First-principles data

Crystal; Space group; Case; Theory; Remark; Result
dehydrated amorphous SiO2 with 1.4 free OH groups per nm² and strained, exposed Si atoms; -; "reaction Ru(tmm)(CO)3 → Ru(tmm)(CO)2* + CO (Ru(tmm)(CO)3 = tricarbonyl(trimethylenemethane)ruthenium) at a full inhibitor layer of aniline (bound by aniline → C6H6N* + H*; 1.4 per nm²), less one molecule per cell,, 1.45 nm² supercell, gas pressure 10 Pa"; transition-state theory on ωB97M-V//r2SCAN+rVV10; "not checked against measurements; an unconfirmed saddle; one patch of a glass that a learned potential made; the slab has a lower form; with estimated vibrations"; "log10 of the net rate per site in s⁻¹, ignoring competing reactions (150 °C) -14.3; log10 of the net rate per site in s⁻¹, ignoring competing reactions (250 °C) -11.8; log10 of the net rate per site in s⁻¹, ignoring competing reactions (350 °C) -10.1"
amorphous InGaZnO4 of low density (5.24 g/cm³); -; O atom (bonded to 1 In and 2 Ga at 1.85 to 2.24 Å), defect-free, quenched sample 7; r2SCAN with semicore states; "such values missed their lab check; a learned potential made the glass"; quadrupole coupling C_Q of ¹⁷O 5.09 MHz
clean W(110); -; "reaction MoOCl4 → MoOCl3* + Cl* at a full inhibitor layer of 3-hexyne (bound by hexyne → C6H9* + ½ H2; 3.4 per nm²), less one molecule per cell,, lateral cell area: 1.48 nm²"; r2SCAN+rVV10; not checked against measurements; reaction energy (from the separated reactants to the adsorbed products) -5.68 eV
anion-doped polar o-ZrO2 with 3.12% of the anion sites occupied by N and 1.56% of the O sites vacant as charge compensation; -; Zr32O61N2 cell, single-domain (111) film at 0% equibiaxial strain, index 1 for the long axis and 3 for the direction of polarization with respect to fluorite; LDA; not checked against measurements; "elastic constant C44 81 GPa; elastic constant C55 87 GPa; elastic constant C66 119 GPa"
gas-phase ion-pair formation e⁻ + Hmmp → CH3OCH2C(CH3)OH⁺ + CH3⁻ + e⁻; -; parent molecule: 1-methoxy-2-methyl-2-propanol; PBE0-D3(BJ)//ωB97X-D3(BJ); not checked against measurements; thermochemical threshold energy at 0 K 9.46 eV
Ga4NiLu; No. 63; DFT-r2SCAN optimised structure, a_0 < c_0 < b_0; r²SCAN; -; "product ρλ of resistivity and mean free path (constant mean free path, along a) 11.8 ×10⁻¹⁶ Ω m²; product ρλ of resistivity and mean free path (constant mean free path, along b) 26.2 ×10⁻¹⁶ Ω m²; product ρλ of resistivity and mean free path (constant mean free path, along c) 14.8 ×10⁻¹⁶ Ω m²; product ρλ of resistivity and mean free path (constant mean free path, from the conductivity's mean over directions) 15.8 ×10⁻¹⁶ Ω m²"
a-InGaO (In:Ga = 1:5); -; "In atom (bonded to 5 O; to 6 O without the defect; 3.08 Å from the defect) at interstitial H (charge +1; as a hydroxyl; nearest metals Ga at 2.3 Å, Ga at 2.4 Å, Ga at 2.5 Å, In at 3.1 Å and In at 3.2 Å)"; HSE06 on r2SCAN geometries; "such values missed their lab check, which had only other elements; a learned potential made the glass"; quadrupole coupling C_Q of ¹¹⁵In -373 MHz
GaEt3 adsorbed on bare monoclinic HfO2(-111); -; non-dissociative adsorption, θ = 0.76 nm⁻²; RPBE-D3//r2SCAN+rVV10; not checked against measurements; adsorption energy (negative if bound) -1.43 eV
P6_3mc AlN; -; (0001) film, ε_xx = ε_yy = +2%; r2SCAN+rVV10; -; "volume per cation site 21.33 Å³; c/a ratio 1.552; mean internal parameter u 0.3872; mean in-plane stress (positive if tensile) 9.0 GPa"
single Ti_Si defect 3.1 Å beneath the Si-terminated PtSi(011) surface; -; axis convention b < a < c; r2SCAN+rVV10 on rescaled rev-vdW-DF2 geometries; the same calculation in rev-vdW-DF2 missed its lab check on pure metals; "substitution energy (Ti taken from solid Ti, Si returned to solid Si) -0.08 eV; segregation energy (from the like site 5.1 Å deep, negative if this site is favored) -0.30 eV"
one Sb atom on suspended single-layer h-BN with a 21.8° tilt GB made of 5-7 rings, N-N bonded; -; at the top of the penetration barrier; r2SCAN+rVV10; -; deformation energy of the sheet 9.80 eV
single Cr atom on freestanding pristine monolayer 1T-SnS2; -; -; RPBE on r2SCAN+rVV10 geometries; "not checked against measurements; assumes that the spin changes freely"; barrier to pass through the sheet from where it lands 2.39 eV
cyclo-C(O)CCCHCHCHCHCH adsorption structure on Cu(111); -; -; rev-vdW-DF2; -; "net Bader charge on the adsorbate -0.97 e; work function change on adsorption (one adsorbate per 0.9 nm²) -0.12 eV; highest harmonic wavenumber of the adsorbate 3054 cm-1"
gas-phase dissociative electron attachment e⁻ + c-Si6H12 → H11Si6 (SMILES [SiH]1[SiH2][SiH2][SiH2][SiH2][SiH2]1) + H⁻; -; parent molecule: cyclohexasilane; ωB97M-V//ωB97X-D3(BJ); not checked against measurements; thermochemical threshold energy at 0 K 2.87 eV
cubic scandia; -; Zr_Sc center, 8a site, CN = 6 (O), d_avg = 2.12 Å; HSE06; "less sure for a partly filled d or f shell; a charge may not be stable; the host's gap may be too narrow; this method missed its lab check"; "transition level above valence band (+1/0) 5.09 eV; transition level below conduction band (+1/0) 0.62 eV; transition level above valence band (0/-1) 5.26 eV; transition level below conduction band (0/-1) 0.45 eV"
amorphous multicomponent oxide with In, Ga and Zn cations in a mole ratio of 2:1:3; -; "O atom (neighbours Zn at 2.00 Å (which has 4 O), In at 2.13 Å (5 O), Zn at 2.14 Å (4 O), Zn at 2.14 Å (5 O); 2.81 Å from the defect) at an O vacancy holding one H (charge +1; as H on metal; the missing O was bonded to 2 In and 1 Zn; nearest metals Zn at 1.8 Å, In at 2.0 Å, In at 2.3 Å, In at 3.3 Å and Zn at 3.5 Å)"; LAK on r2SCAN geometries; "such values missed their lab check; a learned potential made the glass"; "quadrupole coupling C_Q of ¹⁷O -0.80 MHz; field-gradient asymmetry η 0.67"
amorphous Si3N4 with surface densities of 4.3 NH2 and 4.3 NH per nm²; -; "reaction N-H* + HfCp(NMe2)3 → N-Hf(C5H5)(NMe2)2* + HNMe2 (HfCp(NMe2)3 = (cyclopentadienyl)tris(dimethylamido)hafnium) at a full inhibitor layer of trichloro(propyl)silane (bound by Si(nPr)Cl3 + H* → SiC3H7Cl2* + HCl; 2.6 per nm²), less one molecule per cell,, 1.16 nm² supercell, gas pressure 10 Pa"; transition-state theory on ωB97M-V//r2SCAN+rVV10; "not checked against measurements; its edge-sharing tetrahedra may be unusually reactive; one patch of a glass that a learned potential made; the slab has a lower form; with estimated vibrations"; "log10 of the net rate per site in s⁻¹, ignoring competing reactions (150 °C) -15.7; log10 of the net rate per site in s⁻¹, ignoring competing reactions (250 °C) -14.0; log10 of the net rate per site in s⁻¹, ignoring competing reactions (350 °C) -12.9"
Cl_N in free-standing monolayer β-ZrNCl; -; -; rev-vdW-DF2; "depends on the cell's size; a carrier spreads over the cell; the same atoms are lower as another defect; such values missed their lab check"; "transition level above valence band (+1/0) 1.48 eV; transition level below conduction band (+1/0) 0.43 eV; transition level relative to the vacuum level (+1/0) -5.40 eV"
Au2Sr3; No. 148; crystal structure from r2SCAN; GGA-PBEsol; -; "product ρλ of resistivity and mean free path (constant mean free path, along a) 42.0 ×10⁻¹⁶ Ω m²; product ρλ of resistivity and mean free path (constant mean free path, along c) 26.0 ×10⁻¹⁶ Ω m²; product ρλ of resistivity and mean free path (constant mean free path, from the conductivity's mean over directions) 34.9 ×10⁻¹⁶ Ω m²"
a-InGaO (In:Ga = 1:1); -; "O atom (bonded to 3 Ga; 3.48 Å from the defect) at an O vacancy holding two H (charge +2; as one H on metal and a hydroxyl; the missing O was bonded to 1 In and 2 Ga; nearest metals In at 2.0 Å, Ga at 2.2 Å, Ga at 2.2 Å, Ga at 3.2 Å and In at 3.3 Å)"; r²SCAN; "such values missed their lab check; a learned potential made the glass; the structure isn't a minimum in HSE06"; "quadrupole coupling C_Q of ¹⁷O 5.97 MHz; field-gradient asymmetry η 0.16"
orthorhombic germanium monoselenide; -; Br_Se center, atoms exchanged with reservoirs of the pure elements; rev-vdW-DF2 with HSE06 band edges; not checked against measurements; "formation energy with Fermi level in mid gap 0.19 eV; most stable charge with Fermi level in mid gap 1 e"
CH3 adsorbed on (110)-oriented, Al/Ni-terminated NiAl after prior adsorption of 8.5 CO per nm²; -; simulation cell of 0.94 nm² in the surface plane; optB88-vdW//rev-vdW-DF2; the same calculation in rev-vdW-DF2 missed its lab check on clean surfaces; "adsorption energy (negative if bound) -1.45 eV; change in adsorption energy from the clean surface (positive if weaker) 0.13 eV"
(112)/[1-10] symmetric tilt GB of rutile TiO2; -; -; HSE06; "not checked against measurements; may depend on the cell's size; the cut leaves faces that lie above the crystal's plain ones"; work of separation 2.19 J/m²
amorphous multicomponent oxide with In, Ga and Zn cations in a mole ratio of 2:1:1; -; "Ga atom (bonded to 5 O; 3.33 Å from the defect) at interstitial H (charge -1; as a hydroxyl; nearest metals Zn at 2.5 Å, Zn at 2.6 Å, In at 2.6 Å, In at 2.8 Å and Ga at 2.8 Å)"; LAK on r2SCAN geometries; "such values missed their lab check; a learned potential made the glass; metals trap two of the electrons, and in HSE06 such forms are almost never as stable as charge +1; includes a lasting rearrangement of the glass"; quadrupole coupling C_Q of ⁷¹Ga 14.1 MHz